First-principles data

formula & space group & system & lab value & theory & result \\
\hline
CdBeF4 & Cmmm & - & - & PBE+U & lowest optical phonon at the zone centre (negative if imaginary) -451.6 cm⁻¹ \\
ZnO & - & - & - & PBE & lowest optical phonon at the zone centre (negative if imaginary) 89.85 cm⁻¹ \\
YSc & P$\bar{6}$m2 & +1.2% biaxial strain in the (0001) plane & - & PET-MAD-S 1.6 (machine-learned potential) & lowest optical phonon at the zone centre (negative if imaginary) 110.3 cm⁻¹ \\
ScSbSeTe$_2$ & P2$_1$/m & - & - & LDA & lowest optical phonon at the zone centre (negative if imaginary) 44.92 cm⁻¹ \\
Na$_5$AgF$_6$ & P2/m & - & - & PBE & lowest optical phonon at the zone centre (negative if imaginary) 66.61 cm⁻¹ \\
half-Heusler HfPtSn & - & - & - & r²SCAN & lowest optical phonon at the zone centre (negative if imaginary) 153.2 cm⁻¹; mean electronic relative permittivity 14.75; long-wavelength refractive index (mean over directions) 3.840; birefringence (extraordinary less ordinary index) 0.000 \\
BaSrGa$_4$ & Pmmm & on the lattice of BaCaGa4 & - & PBE & lowest optical phonon at the zone centre (negative if imaginary) 72.22 cm⁻¹ \\
NaBiS$_2$ & R$\bar{3}$m & - & - & PBE & lowest optical phonon at the zone centre (negative if imaginary) 80.91 cm⁻¹ \\
CaSrSn2O6 & P4/mmm & at 4 GPa & - & PBEsol & lowest optical phonon at the zone centre (negative if imaginary) -213.2 cm⁻¹ \\
CuAu-ordered Ga2AsSb & P-4m2 & - & - & PBE & lowest optical phonon at the zone centre (negative if imaginary) 59.85 cm⁻¹ \\
SrAgOF & P4/nmm & - & - & PET-OMat-S (machine-learned potential) & lowest optical phonon at the zone centre (negative if imaginary) -142.9 cm⁻¹ \\
PbSiP$_2$ & P3m1 & at 2 GPa & - & PBE+D3(BJ) & lowest optical phonon at the zone centre (negative if imaginary) 49.99 cm⁻¹ \\
SrCaHf$_2$O$_6$ & Cmmm & - & - & MACE-MPA-0+D3(BJ) (machine-learned potential) & lowest optical phonon at the zone centre (negative if imaginary) -94.17 cm⁻¹ \\
CsLiSe$_2$ & P6$_3$/mmc & - & - & PET-OMat-S (machine-learned potential) & lowest optical phonon at the zone centre (negative if imaginary) -150.7 cm⁻¹ \\
wurtzite ZnS & P63mc & started as wurtzite & ZnS (F-43m): refractive index 2.26 (infrared ATR crystal); ZnS (phase not stated): electronic permittivity 5.13; ZnS (wurtzite, P63mc): size of the birefringence 0.004 (single crystal, at 1400 nm) & PBE & lowest optical phonon at the zone centre (negative if imaginary) 67.01 cm⁻¹; mean electronic relative permittivity 5.847; long-wavelength refractive index (mean over directions) 2.418; birefringence (extraordinary less ordinary index) 0.024 \\
TaAs & P-6m2 & +3% biaxial strain in the (0001) plane & - & optB88-vdW & lowest optical phonon at the zone centre (negative if imaginary) 224.2 cm⁻¹ \\
InGaAs$_2$ & P3m1 & - & - & LDA & lowest optical phonon at the zone centre (negative if imaginary) 44.28 cm⁻¹ \\
Nb2WHfO8 & C2/m & - & - & PET-OMat-S (machine-learned potential) & lowest optical phonon at the zone centre (negative if imaginary) -65.11 cm⁻¹ \\
Ni$_6$InBi & Pmm2 & - & - & PET-OMat-S (machine-learned potential) & lowest optical phonon at the zone centre (negative if imaginary) 83.46 cm⁻¹ \\
GaAlAsSb & P3m1 & -0.8% uniaxial strain along [0001] & - & PET-OMAD-S (machine-learned potential) & lowest optical phonon at the zone centre (negative if imaginary) 51.91 cm⁻¹ \\
TeO$_3$ & R$\bar{3}$c & +1.12% shear strain between [0001] and [11-20] & - & PBEsol & lowest optical phonon at the zone centre (negative if imaginary) 198.4 cm⁻¹ \\
HfAg & P4/nmm & - & - & MACE-MPA-0 (machine-learned potential) & lowest optical phonon at the zone centre (negative if imaginary) 112.4 cm⁻¹ \\
Ba3Ti2SnO9 & Cmmm & - & - & rigid-ion Morse (force field) & lowest optical phonon at the zone centre (negative if imaginary) 94.24 cm⁻¹ \\
TiSe$_2$ & - & isolated sheet, on the lattice of SnSe2 & - & LDA & lowest optical phonon at the zone centre (negative if imaginary) -72.29 cm⁻¹ \\
Al$_2$O$_3$ & R$\bar{3}$ & - & Al2O3 (corundum, R-3c): size of the birefringence 0.008 (ruby and sapphire varieties); Al2O3 (phase not stated): electronic permittivity 3.1 (square of refractive index), refractive index 1.76 (at 760 nm) & PBE & lowest optical phonon at the zone centre (negative if imaginary) 266.4 cm⁻¹; mean electronic relative permittivity 3.151; long-wavelength refractive index (mean over directions) 1.775; birefringence (extraordinary less ordinary index) -0.043 \\
Ta$_4$NbC$_5$ & C2/m & - & - & PET-OMAD-S (machine-learned potential) & lowest optical phonon at the zone centre (negative if imaginary) 87.43 cm⁻¹ \\
KMgP & P4/nmm & - & - & AM05 & lowest optical phonon at the zone centre (negative if imaginary) 108.5 cm⁻¹ \\
CuAgCl$_2$ & P4/mmm & - & - & PET-MAD-S 1.6 (machine-learned potential) & lowest optical phonon at the zone centre (negative if imaginary) -105.9 cm⁻¹ \\
Sc2SeTe2 & - & sheet & - & CHGNet 0.3.0 (machine-learned potential) & lowest optical phonon at the zone centre (negative if imaginary) 38.15 cm⁻¹ \\
GeS & - & isolated sheet, -1% biaxial strain in its plane & - & MACE-MPA-0 (machine-learned potential) & lowest optical phonon at the zone centre (negative if imaginary) 83.08 cm⁻¹ \\
orthorhombic BaTiO$_3$ & - & +2% biaxial strain in the (010) plane, other dimensions held & unstrained BaTiO3 (P4mm): electronic permittivity 5.8 (square of refractive index); unstrained BaTiO3 (orthorhombic, Amm2): refractive index 2.395 (at 589 nm, least principal value) & PBEsol & lowest optical phonon at the zone centre (negative if imaginary) -191.6 cm⁻¹; mean electronic relative permittivity 5.781; long-wavelength refractive index (mean over directions) 2.404 \\
NaLi$_3$H$_4$ & Pmmm & +0.75% biaxial strain in the (100) plane & - & PBE & lowest optical phonon at the zone centre (negative if imaginary) 161.3 cm⁻¹; mean electronic relative permittivity 3.815; long-wavelength refractive index (mean over directions) 1.953 \\